Computed values

ferroelectric Pca2_1 Hf0.5Zr0.5O2(001) film sandwiched between Mo(110) electrodes under short-circuit conditions, 8 cation planes thick, ordered alloy, bcc Mo strained to fit the film, abrupt single-domain model, polarization counted from cubic fluorite, with Hf in place of all the outermost cations at its top interface, polarized away from the top interface; TASK on r2SCAN+rVV10 geometries (remark: not checked against measurements); top-contact Schottky barrier for electrons minus that of the stoichiometric contact: -0.03 eV
short-circuited Rh(111)/Hf0.5Zr0.5O2(111)/Rh(111) capacitor with the film in the ferroelectric Pca2_1 phase, 6 cation planes thick, ordered alloy, fcc Rh strained to fit the film, abrupt single-domain model, polarization counted from cubic fluorite, with 1/2 O removed and 1/2 N added for each outermost cation at its top interface, polarized away from the top interface; LDA on r2SCAN+rVV10 geometries (remark: not checked against measurements); top-contact Schottky barrier for electrons minus that of the stoichiometric contact: -0.17 eV
zero-bias junction of w-Al0.67Sc0.33N(0001) with Ti-terminated TiN(111) on both sides, 8 cation planes thick, ordered alloy with zigzag chains of the rarer cation, rock-salt TiN strained to fit the film, single domain, with Ga in place of all the outermost cations at its top interface, polarized away from the top interface; r2SCAN+rVV10 (remark: not checked against measurements; the electrode is strained by up to 5.6%; an interface reacted; carriers spilled into the film in r2SCAN+rVV10, so barriers and fields reflect a pinned band edge, not the interface); top-contact Schottky barrier for electrons minus that of the stoichiometric contact: -1.50 eV
short-circuited Pt(111)/Hf0.5Zr0.5O2(111)/Pt(111) capacitor with the film in the ferroelectric Pca2_1 phase, 6 cation planes thick, ordered alloy, fcc Pt strained to fit the film, abrupt single-domain model, polarization counted from cubic fluorite, with 1/2 O removed for each outermost cation at its top interface, polarized toward the top interface; RPBE on r2SCAN+rVV10 geometries (remark: not checked against measurements; an electrode reconstructed; an electrode reconstructed in the reference capacitor); top-contact Schottky barrier for electrons minus that of the stoichiometric contact: -0.21 eV
(0001)-oriented wurtzite AlN between shorted (111)-oriented platinum electrodes, 8 cation planes thick, fcc Pt strained to fit the film, abrupt single-domain model, with 1/3 N removed for each outermost cation at its top interface, polarized away from the top interface; PBEsol on r2SCAN+rVV10 geometries (remark: not checked against measurements; an electrode reconstructed; an electrode reconstructed in the reference capacitor); top-contact Schottky barrier for electrons minus that of the stoichiometric contact: -0.55 eV
metal-ferroelectric-metal stack of (001)-oriented P4mm PbTiO3 and Pt(001) electrodes at zero bias, 17 cation planes thick, ending in TiO2, fcc Pt strained to fit the film, abrupt single-domain model, with Al in place of all the outermost cations at its top interface, polarized toward the top interface, reached by spontaneous reversal from the opposite polarity; TASK on r2SCAN+rVV10 geometries (remark: not checked against measurements; carriers spilled into the film in r2SCAN+rVV10, so barriers and fields reflect a pinned band edge, not the interface); shift of the top interface's electron barrier from the stoichiometric interface's (with the stoichiometric capacitor polarized the opposite way): -1.08 eV
ferroelectric Pca2_1 HfO2(001) film sandwiched between Ti-terminated TiN(111) electrodes under short-circuit conditions, 8 cation planes thick, rock-salt TiN strained to fit the film, abrupt single-domain model, polarization counted from cubic fluorite, with 1/2 O removed and 1/2 N added for each outermost cation at its top interface, polarized away from the top interface; TASK on r2SCAN+rVV10 geometries (remark: not checked against measurements); top-contact Schottky barrier for electrons minus that of the stoichiometric contact: 0.41 eV
slab of hexagonal wurtzite Al0.67Sc0.33N(0001) in contact on both sides with the (0001) surface of short-circuited ruthenium electrodes, 8 cation planes thick, ordered alloy with zigzag chains of the rarer cation, hcp Ru strained to fit the film, abrupt single-domain model, with 1/3 N removed for each outermost cation at its top interface, polarized away from the top interface; RPBE on r2SCAN+rVV10 geometries (remark: not checked against measurements); top-contact Schottky barrier for electrons minus that of the stoichiometric contact: -0.10 eV